{"compound": "surface reaction Al(CH₃CH(CH₂)CH₃)3Cl(ads) + Rh(CO)₂(ads) → Al(CH₃CH(CH₂)CH₃)2Cl(ads) + Rh(CH₃CH(CH₂)CH₃)(CO)₂(ads) on RhAl(110) with Al/Rh termination", "method": "harmonic transition-state theory on optB88-vdW//rev-vdW-DF2", "remark": "the same calculation in rev-vdW-DF2 missed its lab check on barriers", "log10(k_f/s⁻¹) at 200 °C, per site at unit coverages": 5.3, "log10(k_f/s⁻¹) at 300 °C, per site at unit coverages": 6.5, "log10(k_f/s⁻¹) at 400 °C, per site at unit coverages": 7.4}
{"compound": "reaction Ir(cod)(Cp)* + O* → Ir(cyclo[CCH2CH2CHCHCH2CH2CH])(Cp)* + OH* on Ir(111)", "system": "cod: 1,5-cyclooctadiene", "method": "harmonic transition-state theory on RPBE//rev-vdW-DF2", "remark": "a lower path, on which other bonds change too, may exist", "log10(k_f/s⁻¹) at 200 °C, per site at unit coverages": 3.1, "log10(k_f/s⁻¹) at 300 °C, per site at unit coverages": 4.9, "log10(k_f/s⁻¹) at 400 °C, per site at unit coverages": 6.1, "lg(k_rev/s⁻¹) at 300 °C, site-normalised, unit coverages": -4.2}